Calculated properties

According to harmonic transition-state theory on rev-vdW-DF2, the reaction Ru(CH2CHCH2)2(cod)* → Ru(cyclo[CCH2CH2CHCHCH2CH2CH])(CH2CHCH2)2* + H* on Ru(0001) precovered with 7.5 O per nm² (1.59 nm² cell, cod: 1,5-cyclooctadiene) (remark: this method missed its lab check on clean surfaces' barriers; the barrier may be too high, as the path starts above the reactants' lowest state; may be too fast, as any rise to the separated fragments isn't counted) has a log10 of the rate constant of the forward reaction in s⁻¹ at 200 °C of -0.1, a log10 of the rate constant of the forward reaction in s⁻¹ at 300 °C of 2.1 and a log10 of the rate constant of the forward reaction in s⁻¹ at 400 °C of 3.7.

At the harmonic transition-state theory on RPBE//rev-vdW-DF2 level, the Ir(211) surface reaction Ir(cyclo[C(CH₂)CHCHCHCH])* → Ir* + cyclo[C(CH₂)CHCHCHCH]* in the presence of 3.7 O per nm² (slab area 1.09 × 10⁻¹⁴ cm² per cell) (remark: the barrier may be far too high, as the path may not begin at the reactant's lowest pose; the layer rearranges into a higher form than its reference, and a lower one may exist; DFT didn't follow the whole path) shows a log10 of the rate constant of the forward reaction in s⁻¹ at 200 °C of -10.0, a log10 of the rate constant of the forward reaction in s⁻¹ at 300 °C of -6.1, a log10 of the rate constant of the forward reaction in s⁻¹ at 400 °C of -3.4 and a 300 °C reverse rate constant per site at unit coverages, log10(k/s⁻¹) of 2.5.